- rock-salt vanadium monoxide in Fm-3m: MS2 V spin magnetic moment m_s 1.99 Bohr magnetons
- Magnéli phase V5O9: r2SCAN+rVV10 V spin magnetic moment m_s 1.28 Bohr magnetons